Computed values

Crystal	Space group	Case	Theory	Remark	Result
W	Im-3m	La diffusion via vacancies, on W's site, paired with a vacancy of W	RPBE on r²SCAN geometries	the same calculation in r2SCAN missed its lab check on differences between solutes; may not be converged with the cell's size	activation energy of diffusion with equilibrium vacancies 4.34 eV; activation energy of diffusion at a fixed vacancy concentration 1.10 eV
baddeleyite-type HfO2	-	(v_O–N_O) defect complex, on the O site with 4 Hf neighbours at a mean 2.20 Å and the O site with 3 Hf neighbours at a mean 2.08 Å, net spin 1 μB at charge +2 and 0 μB at charge +1, in a metastable form at charge +2	DFT-HSE06	one charge is never the lowest (negative U); such energies were too low in their lab check	vertical emission energy if radiative (electron capture at charge +2) 3.61 eV
Ni2Al3	P-3m1	Re migration by the vacancy mechanism, on Ni's site, paired with a vacancy of Ni, rich limits set by the pure elements or spontaneous vacancies, ignoring other compounds	DFT-r2SCAN	this method missed its lab check; diffusion in real samples may be far faster	activation energy of diffusion with equilibrium vacancies (Ni-rich) 4.38 eV; activation energy of diffusion with equilibrium vacancies (Al-rich) 2.78 eV
C2H5* on Mo(110) with C5H5 preadsorbed at 2.3 nm⁻²	-	1.75 nm² cell	r²SCAN+rVV10//rev-vdW-DF2	the same calculation in rev-vdW-DF2 missed its lab check on clean surfaces	formation energy (against CH4(g) and H2(g)) 0.52 eV
C2/m β-Ga2O3 with 8.33% Pb-for-Ga substitution (3.2×10²¹ dopants per cm³)	-	periodic array of neutral dopants, site beside 6 O, at the undoped r2SCAN lattice, site symmetry m, no spin-orbit coupling	DFT-r2SCAN	not checked against measurements; its carriers are neither clearly free nor bound	magnetic moment per dopant 0.84 μB; magnetic moment on Pb 0.29 μB; magnetic moment on Pb's neighbors 0.51 μB
Al3Ru2	I4/mmm	Sc diffusion via vacancies, on Al's site, paired with a vacancy of Al, rich limits set by the pure elements or spontaneous vacancies, ignoring other compounds	RPBE on r²SCAN geometries	the same calculation in r2SCAN missed its lab check; an upper bound; diffusion in real samples may be far faster	activation energy of diffusion with equilibrium vacancies (Ru-rich) 2.83 eV; activation energy of diffusion with equilibrium vacancies (Al-rich) 3.95 eV
(-111)-oriented monoclinic ZrO2 after surface hydroxylation (4.5 × 10¹⁴ OH/cm² in bridging sites)	-	Cl atom (in ClH2Si; bonded to Si, and to Zr of the surface) of the adsorbed product of the step O-H* + SiH2Cl2 → O-SiH2Cl* + HCl, coverage 0.75 per nm²	PBEsol ΔSCF on r²SCAN+rVV10 geometries	not checked against measurements; the product may have lower forms	core-level Cl 2p3/2 binding-energy shift (relative to Cl bonded to Si in gaseous SiH2Cl2) -3.05 eV
wurtzite AlN	P6_3mc	(Sc_Al–Hf_Al) defect complex, in its lowest form at each charge	DFT-r2SCAN	not checked against measurements	relaxation volume (charge +1, Fermi level at the valence band top) 14.8 Å³; relaxation volume (charge +1, Fermi level at the conduction band bottom) 21.6 Å³; slope of the formation energy with tensile biaxial strain in the (001) plane (charge +1, Fermi level at the valence band top) -302 meV/%; slope of the formation energy with tensile strain under uniaxial stress along [100] (charge +1, Fermi level at the valence band top, minimum over orientations) -112 meV/%; slope of the formation energy with tensile strain under uniaxial stress along [100] (charge +1, Fermi level at the valence band top, maximum over orientations) -105 meV/%
H-covered diamond(111)	-	neutral As atom on C's site, 0.88 nm² cell	r²SCAN+rVV10	a carrier lies partly on the slab's underside; its electronic state is in doubt	mean length of the As atom's bonds to the host (in the second atomic layer) 1.81 Å; mean length of the As atom's bonds to the host (in the third atomic layer) 1.78 Å; mean length of the As atom's bonds to the host (in the fourth atomic layer) 1.76 Å; mean length of the As atom's bonds to the host (in the eighth atomic layer) 1.76 Å
reaction SiH2Cl2* → SiH2Cl* + Cl* on Si-terminated TaSi2(10-12) precovered with 9.2 Cl per nm²	-	1.53 nm² cell	harmonic transition-state theory on optB88-vdW//rev-vdW-DF2	the same calculation in rev-vdW-DF2 missed its lab check on clean surfaces' barriers; the surface itself rearranges; the layer rearranges into a lower form than its reference; it may split as it lands; the layer has a lower arrangement that the search missed; counts from the reactant's rearranged layer; the top may be too high, as its layer is in a higher form than the reactant's; may include a further rebuilding of the surface; the layer is metastable; only an estimate, as no saddle converged	log10 of the forward rate constant in s⁻¹ (200 °C) -21.8; log10 of the forward rate constant in s⁻¹ (300 °C) -16.2; log10 of the forward rate constant in s⁻¹ (400 °C) -12.3
amorphous multicomponent oxide with In, Ga and Zn cations in a mole ratio of 3:2:1	-	Ga atom (bonded to 5 O; to 6 O without the defect; 3.54 Å from the defect) at interstitial H (charge -1; as H on metal; nearest metals Zn at 1.8 Å, In at 1.8 Å, In at 2.7 Å, Zn at 3.3 Å and Zn at 3.3 Å)	HSE06 on r²SCAN geometries	such values missed their lab check; a learned potential made the glass; usually not the lowest form at this charge	quadrupole coupling C_Q of ⁷¹Ga -25.2 MHz
amorphous multicomponent oxide with In, Ga and Zn cations in a mole ratio of 3:1:2	-	Zn atom (neighbours O at 1.90, 1.90 and 1.94 Å; H at 1.84 Å; nearest metal Ga at 2.92 Å; 1.84 Å from the defect) at an O vacancy holding two H (charge +2; as one H on metal and a hydroxyl; the missing O was bonded to 1 In and 2 Zn; nearest metals Zn at 1.9 Å, Zn at 2.0 Å, In at 2.1 Å, In at 3.3 Å and Ga at 3.4 Å)	r²SCAN ΔSCF	not checked against measurements; a learned potential made the glass; without the cell's charged background, about 0.2 eV higher per unit of positive charge	core-level Zn 2p binding-energy shift (relative to its element's mean in the defect-free film) 0.43 eV
amorphous ternary oxide containing gallium and zinc in a mole ratio of 2 to 1	-	O atom (bonded to 3 Ga; 3.23 Å from the defect) at an O vacancy (charge 0; the missing O was bonded to 2 Ga and 1 Zn; nearest metals Ga at 1.5 Å, Ga at 1.6 Å, Zn at 3.3 Å, Ga at 3.3 Å and Ga at 3.5 Å)	LAK on r²SCAN geometries	such values missed their lab check; a learned potential made the glass; the sign means little, as η is near 1	quadrupole coupling C_Q of ¹⁷O -4.39 MHz
CCHCHCHCCC* → CCHCHCHC* + C2* on Al/Ru-terminated RuAl(110)	-	-	RPBE//rev-vdW-DF2	-	activation barrier from the adsorbed reactant 0.73 eV
a single Hf adatom at an A step (with a square microfacet) of Cu(111)	-	-	transition-state theory on RPBE with r²SCAN+rVV10's prefactor	the same calculation in r2SCAN+rVV10 missed its lab check on barriers; the adatom is metastable, as it's lower once it enters or rearranges the surface	rate per path of descending the step by a hop (25 °C) 5.1e-05 s⁻¹; rate per path of descending the step by a hop (100 °C) 0.11 s⁻¹; rate per path of descending the step by a hop (250 °C) 680 s⁻¹; rate per path of descending the step by a hop (400 °C) 87000 s⁻¹
the gas-phase ligand exchange TaH3(CH3O)2 + AlH3 → TaH4(CH3O) + AlH2(CH3O)	-	-	transition-state theory with Eckart tunneling on CCSD(T)//ωB97X-D3(BJ)	not checked against measurements; in ωB97M-V at 300 °C it's limited by the products' separation, so only an upper bound; overstated, as the saddle lies below the reactants; the pair may be trapped as a complex; its basis overbinds saddles with such heavy atoms, so the barrier is probably too low	log10 of the rate constant in cm³ molecule⁻¹ s⁻¹ (100 °C, high-pressure limit) -19.3; log10 of the rate constant in cm³ molecule⁻¹ s⁻¹ (200 °C, high-pressure limit) -16.8; log10 of the rate constant in cm³ molecule⁻¹ s⁻¹ (300 °C, high-pressure limit) -15.1; log10 of the rate constant in cm³ molecule⁻¹ s⁻¹ (400 °C, high-pressure limit) -13.9
CH3CH2I* dissociation to C2H5* + I* on CO/Ir(111) with 7.8 CO species/nm²	-	1.03 nm² cell	harmonic transition-state theory on optB88-vdW//rev-vdW-DF2	the same calculation in rev-vdW-DF2 missed its lab check on clean surfaces' barriers; the layer rearranges into a higher form than its reference, and a lower one may exist; the barrier may be too high, as the path starts above the reactants' lowest state; further bonds break past the saddle	log10 of the forward rate constant in s⁻¹ (200 °C) 4.3; log10 of the forward rate constant in s⁻¹ (300 °C) 5.7; log10 of the forward rate constant in s⁻¹ (400 °C) 6.7; log10 of the backward rate constant in s⁻¹ (300 °C, per site at unit coverages) 0.7
vacant O site near the boundary between non-crystalline Al2O3 and non-crystalline SiO2	-	1.2 Å into the amorphous Al2O3 from interface 2, total charge +1, reaction: H in the O vacancy → the vacancy + H on a nearby anion	HSE06 + transition-state theory with a kT/h prefactor	one path at one site in one model; may include a change elsewhere in the stack; more than one step, with one saddle converged; not checked against measurements	log10 of the zero-point-corrected forward rate per second (at 125 °C) -19.0; log10 of the zero-point-corrected forward rate per second (at 400 °C) -5.7; log10 of the zero-point-corrected reverse rate per second (at 125 °C) -2.2; log10 of the zero-point-corrected reverse rate per second (at 400 °C) 4.2
ZrSSe (S/Zr/Se, bottom to top) atop monolayer ZrSe2, AbC BaC stacking	-	sites lettered from the bottom, anions in capitals, strained to a common lattice	DFT (LDA)	not checked against measurements; rough, as the gap is nearly or fully closed	valence band maximum relative to the vacuum above -5.723 eV; conduction band minimum relative to the vacuum above -5.578 eV
uptake of one H4SiO4 molecule by [Mo(OH)4(H2O)2](aq) to produce [Mo(H3SiO4)(OH)3(H2O)](aq) with loss of 2 H2O	-	ligand, in any protonation state: silicate	PBE0-D3(BJ)/SMD//B3LYP-D4 with 12 explicit outer waters	not checked against measurements, and ωB97M-V/SMD's mean absolute error on binding constants is 2.5 log units	log10 of the equilibrium constant at 25 °C 1.9
aqueous conversion of [Cr(C2H4NO2)(OH)(H2O)3]⁺ (octahedral, quartet, ligand bound by 1 amine N and 1 carboxyl O) to [Cr(C2H5NO2)(OH)2(H2O)3]⁺ (octahedral, quartet, ligand bound by 1 carboxyl O, protonated at amine N)	-	balanced by liquid water; ligand, in any protonation state: glycinate	LC-ωPBE-D3(BJ)/SMD//B3LYP-D4 with no outer waters	not checked against measurements	standard Gibbs energy change at 25 °C 36.3 kJ/mol
hydroxylated α-Al2O3(0001), with 15.3 bridging OH per nm², after replacing 5.1 OH per nm² by Br	-	1.37 nm² cell	rev-vdW-DF2//r²SCAN+rVV10	a rebuilt layer, which a real surface needn't reach	shift of the vacuum level from the unmodified surface (against the potential deep in the slab) 2.66 eV
fluorinated (-111) surface of monoclinic ZrO2 with 18.0 F atoms per nm²	-	reaction Zr(OH)2* + F* + H2O(g) → Zr(OH)3* + HF(g) at a top Zr atom (originally bonded to 6 F; already out on the surface, 6.4 Å from its lattice site), in a rebuilt form of the surface, 1.33 nm² cell	ωB97M-V//r²SCAN+rVV10	not checked against measurements; a state may be metastable; includes a rearrangement of the surface; the surface has many rebuilt forms, and lower ones may exist; the surface is metastable, as it has a lower form	reaction energy of the ligand's uptake 0.27 eV
am-Ga2O3	-	O atom (bonded to 3 Ga; 2.85 Å from the defect) at interstitial H (charge +1; as a hydroxyl; nearest metals Ga at 2.3 Å, Ga at 2.3 Å, Ga at 2.5 Å, Ga at 2.5 Å and Ga at 3.1 Å)	DFT-r2SCAN	not checked against measurements; a learned potential made the glass; without the cell's charged background, about 0.2 eV higher per unit of positive charge; with the core hole its sign may differ	initial-state O 1s binding-energy shift (relative to its element's mean in the defect-free film) -0.51 eV; initial-state O 1s binding-energy shift (relative to the same atom without the defect) 0.44 eV